Computed values

| Crystal | Symmetry | Case | Method | Remark | Result |
|---|---|---|---|---|---|
| Ag7Cu | Fm-3m, #225 | - | EAM (force field) | - | longitudinal speed of sound in a polycrystal 3.763 km/s; transverse speed of sound in a polycrystal 1.712 km/s; elastic Debye temperature 225.7 K |
| BiAuEu | P63/mmc, #194 | with the lattice vectors of EuCuBi | DFT (PBEsol) | - | largest spin moment on one atom 6.586 μB |
| C16Co3CrNO14 | P21/m, #11 | at 4 GPa | DD-RSH-CAM | - | calculated smallest direct gap 4.722 eV |
| MnVBaP2 | I-4m2, #119 | -2.25% equibiaxial strain in (001) | DFT-LDA | - | net moment 0.14 μB per atom |
| SnV3O8 | P2, #3 | +0.75% equibiaxial strain in (100) | DFT (PBEsol) | - | net moment 0.25 μB per atom |
| BeHg2SSe2 | Imm2 | - | DFT (r2SCAN) | doubtful: the gap is so narrow that the bands may be inverted | mean electron mass 0.05 electron masses |
| Cu4CoTa | F-43m, #216 | - | MACE-MPA-0 (machine-learned potential) | - | longitudinal speed of sound in a polycrystal 5.194 km/s; transverse speed of sound in a polycrystal 2.673 km/s; elastic Debye temperature 386.1 K |
| D019 GaFe3 | P63/mmc, #194 | ++− spin pattern | DFT (PBEsol) | - | mean distance to the nearest neighbour 2.471 Å |
| AlCo2Si | Fm-3m, #225 | ferromagnetic configuration | hybrid DFT (HSE06) | - | elastic constant C44 125.0 GPa; largest spin moment on one atom 0.911 μB; Poisson's ratio (Hill average) 0.274; longitudinal speed of sound in a polycrystal 7.402 km/s; transverse speed of sound in a polycrystal 4.130 km/s; elastic Debye temperature 619.6 K |
| CO2-III | - | - | r²SCAN-L | - | hole mass (harmonic mean over directions) 3.387 m_e |
| Mg2In2O5 | P63/mmc | - | DFT (r2SCAN) | doubtful | hole mass (harmonic mean over directions) 3.505 m_e |
| Pb2HgS2Cl2 | C2/m | - | DFT (r2SCAN) | - | mean electron mass 0.56 electron masses |